crystal; system; functional; remark; result
the Σ25 (430)[001] symmetric tilt grain boundary in fluorite CoSi2; -; RPBE; "not checked against measurements; may include another fault beside the boundary; a lower structure may exist; may depend on the cell's size"; grain boundary formation energy 0.807 J m-2
Σ83 (735)[11-2] symmetric tilt grain boundary in rock-salt TiN; -; RPBE; not checked against measurements; grain boundary formation energy 2.174 J m-2
asymmetric 35.4° grain boundary (1 -4 1)/(-11 -4 5) (Σ27) in fcc Cu; -; RPBE; not checked against measurements; GBE 0.84 J m-2
asymmetric 48.2° grain boundary (5 -7 1)/(-1 -1 1) (Σ15) in fcc Al; -; GGA-PBEsol; "not checked against measurements; sensitive to the k-points"; GBE 0.51 J m-2
the Σ3 (22-1)/(001)[1-10] asymmetric tilt grain boundary in rock-salt MgO; -; HSE; not checked against measurements; grain boundary formation energy 2.361 J m-2
asymmetric 46.4° grain boundary (12 -11 5)/(16 -3 -5) (Σ29) in fcc Ir; -; RPBE; not checked against measurements; GBE 1.74 J m-2
Σ33 (441)[1-10] symmetric tilt grain boundary in CsCl-type IrAl; -; r²SCAN; not checked against measurements; "GBE 1.497 J m-2; area-normalised excess volume 0.45 Å"
Σ5 (210)[001] symmetric tilt grain boundary in L12 Al3Sc; -; GGA-PBEsol; not checked against measurements; grain boundary formation energy 0.964 J m-2
66° asymmetrical (3 -2 5)/(-4 -1 5) grain boundary of NiSi (MnP structure); -; r²SCAN; "not checked against measurements; a lower structure may exist; may depend on the cell's size"; GBE 1.07 J m-2
(201)/[010] symmetric tilt GB of β-Sn; -; r²SCAN; "this method missed its lab check; r2SCAN puts another bulk phase lower; a lower structure may exist; may depend on the cell's size; the boundary is a wide layer; sensitive to the k-points"; "grain boundary formation energy 0.173 J m-2; excess volume normalized by grain boundary area 0.21 Å"
Σ31 (651)[-111] symmetric tilt grain boundary in bcc Ta; -; r²SCAN; "this method missed its lab check; may depend on the cell's size"; "grain boundary formation energy 1.076 J m-2; excess volume normalized by grain boundary area 0.08 Å"
Σ21 (4-21)[11-2] symmetric tilt grain boundary in bcc W; -; GGA-PBEsol; the same calculation in r2SCAN missed its lab check; grain boundary formation energy 2.715 J m-2
(11-20) twin boundary in WC-type WC; -; r²SCAN; not checked against measurements; "GBE 2.794 J m-2; area-normalised excess volume 0.08 Å"
(21-32) twin boundary in hcp Ru; -; GGA-PBEsol; the same calculation in r2SCAN missed its lab check; grain boundary formation energy 2.179 J m-2
Σ3 (111)[1-10] symmetric tilt grain boundary in diamond-cubic Ge; -; r²SCAN; not checked against measurements; "grain boundary formation energy 0.034 J m-2; excess volume normalized by grain boundary area 0.01 Å"
Σ3 (111)[1-10] symmetric tilt grain boundary in diamond-cubic Si; -; HSE; not checked against measurements; grain boundary formation energy 0.025 J m-2
NiAl grain boundary (CsCl prototype, asymmetric tilt, rotation axis [110], rotation angle 45.0°, GB planes (-2 2 7)/(-5 5 3)); -; RPBE; not checked against measurements; GBE 0.95 J m-2
(21-34) twin boundary in hcp Zr; -; RPBE; "the same calculation in r2SCAN missed its lab check; may depend on the cell's size; the boundary is a wide layer"; grain boundary formation energy 0.627 J m-2
Σ89 (994)[1-10] symmetric tilt grain boundary in bcc Mo; -; RPBE; the same calculation in r2SCAN missed its lab check; grain boundary formation energy 2.038 J m-2
(10-15)-twin boundary in WC-prototype TaN; -; RPBE; not checked against measurements; grain boundary formation energy 2.230 J m-2
(111)[1-10] symmetric tilt grain boundary in θ-CuAl2; -; r²SCAN; "not checked against measurements; may include another fault beside the boundary; a lower structure may exist"; "GBE 0.449 J m-2; area-normalised excess volume 0.04 Å"
(323) twin boundary in C11b WSi2; -; r²SCAN; not checked against measurements; "GBE 1.658 J m-2; area-normalised excess volume 0.19 Å"
monoclinic HfO2 with a (-111) twin boundary; -; GGA-PBEsol; not checked against measurements; grain boundary formation energy 0.871 J m-2
Σ41 (910)[001] symmetric tilt grain boundary in fcc Rh; -; GGA-PBEsol; the same calculation in r2SCAN missed its lab check; grain boundary formation energy 1.605 J m-2
Σ5 (210)[001] symmetric tilt grain boundary in bcc Fe; -; GGA-PBEsol; "the same calculation in r2SCAN missed its lab check; the boundary has opposed moments"; grain boundary formation energy 1.922 J m-2
monoclinic ZrO2 with a (100) twin boundary; -; GGA-PBEsol; not checked against measurements; grain boundary formation energy 0.059 J m-2
Σ25 (430)[001] symmetric tilt grain boundary in bcc Nb; -; r²SCAN; this method missed its lab check; "GBE 0.705 J m-2; area-normalised excess volume 0.13 Å"
asymmetric 54.0° grain boundary (-2 -11 8)/(-4 -1 2) (Σ63) in CsCl-type RuAl; -; GGA-PBEsol; "not checked against measurements; a lower structure may exist"; GBE 1.63 J m-2
Σ39 (752)[-111] symmetric tilt grain boundary in CsCl-type RhAl; -; GGA-PBEsol; not checked against measurements; grain boundary formation energy 1.522 J m-2
asymmetric GB with boundary planes (3 -1 -4) and (-1 -5 4) and misorientation angle 105° in C54-structured TiSi2; a shortest, c longest; RPBE; not checked against measurements; GBE 1.36 J m-2
the asymmetric 51.7° grain boundary (6 -8 5)/(2 0 -1) (Σ25) in fluorite NiSi2; -; r²SCAN; not checked against measurements; GBE 1.08 J m-2